Simulation summary

Ni-Au-In compound NiAuIn2 [No. 160], in the unit cell of NiAuAg2 by DFT-r2SCAN (remark: doubtful) -> electronic DOS in a window of about ±0.2 eV centered on the Fermi energy 0.486 states/eV per atom, mean magnitude of the group velocity on the Fermi surface 5.602 10⁵ m/s